First-principles data

At the HSE06 with spin-orbit coupling level, Al15Si8SbSe8 (#5) shows an Eg (HSE06+SOC) of 1.28 eV, a spin splitting at the top of the valence band with the HSE06 hybrid functional of 24 meV, a CBM spin splitting (HSE06) of 1 meV, a valley splitting Δv of the valence band edge at the HSE06 level of 0.000 meV and a direct–fundamental bandgap difference ΔEg in HSE06 with SOC of 0.28 eV.